At the hybrid DFT (HSE06) level, ordered AgBr0.75Cl0.25 (Pm-3m) (remark: doubtful: it includes the strain energy of another functional's geometry) shows an AgBr–AgCl mixing energy (Fm-3m endmembers as reference) of 3.517 meV atom⁻¹.
At the HSE06@PBE level, a sheet of W2MoS5Se (Cm) (2 layers) (remark: doubtful) shows a CBM depth below vacuum of 3.90 eV.
At the PET-OMat-S (machine-learned potential) level, an Al_Si center in ordered Ge0.5Si0.5O2 (I-4) (1 of 5 replaced) shows a substitutional energy of 1.96 eV.
According to HSE06@PBE, β-PtI2 (P21/c) has a theoretical lowest direct bandgap of 1.828 eV.
At the DFT-LDA level, a neutral Va_S center (next to 3 Ta) in TaMoS4 (P-6m2) (24 atoms per supercell) shows a D(E) averaged from about 0.4 eV below to about 0.4 eV above EF of 0.242 states/eV per atom.
At the DFT-LDA level, a (0001) slab of ilmenite-type SnZnO3 (9.5 Å thick) (remark: doubtful: it includes the strain energy of another functional's geometry) shows a surface energy per unit area of 0.52 J/m2.
At the MS2 level, a neutral Hf_i center in HfLi2F6 (P-31m) (27 atoms per supercell) shows a theoretical widest band gap in the vicinity of the Fermi level of 4.345 eV and a theoretical energy separation between the highest filled and lowest empty states of 0.647 eV.
At the DFT (PBE) level, ordered Na0.25Li0.75H2OCl (C2/m) shows an electron band mass of 0.47 m_e.
At the HSEsol level, a (010) slab of γ-PbCsI3 (Pnma) (9.8 Å thick) shows a theoretical Eg of 3.50 eV.
According to DFT (PBE), the (11-20) surface of CoNiCu (P3m1) (6.2 Å film) (remark: doubtful: it includes the strain energy of another functional's geometry) has a surface energy per unit area of 2.51 J/m2.
At the revTPSS level, an As_Sn center in ordered Ge0.5SiSn0.5C (I-4m2) (1 of 5 replaced) shows a D(E) averaged from about 0.4 eV below to about 0.4 eV above EF of 0.118 states/eV per atom.
At the DFT-LDA level, a neutral Va_Sb center in BeNaSb (P63/mmc) (in-plane strain: -1.6% biaxial, plane: (0001), cell size: 24 atoms, μi = μi(pure element)) (remark: doubtful: it includes the strain energy of another functional's geometry) shows an E_form of 4.16 eV.
According to rSCAN, a neutral Va_Cu center in CuLi2O2 (Immm) (25 atoms per supercell, pure elements as reference) (remark: doubtful: it includes the strain energy of another functional's geometry) has an E_form of 1.19 eV.
At the DFT (r2SCAN) level, ordered CdS0.75Te0.25 (Pmm2) shows a theoretical Eg of 0.86 eV.
According to DFT (PBE), a Fe_Zn center (site 3 of 5) in Zn5MgO6 (Cm) (10% Fe substitution) (remark: doubtful: the moment doesn't fit the electron count, so bands are partly filled on this k-mesh) has a net spin magnetic moment per cell of 4.278 Bohr magnetons and a highest spin moment of any atom of 3.309 Bohr magnetons.
According to PBE0@PBE, a (10-10) slab of GaAl2B3N3P3 (P31m) (9.6 Å thick) has a theoretical Eg of 3.05 eV.